layered hexagonal (held flat) Ga0.75Sc0.25N with B on 8.33% of the cation sites (stress-free, one quasi-random Ga32Sc12B4N48 cell) was studied in PBEsol (remark: not checked against measurements), where its lattice constant a equals 3.336 angstrom and its c-axis lattice parameter equals 4.724 angstrom.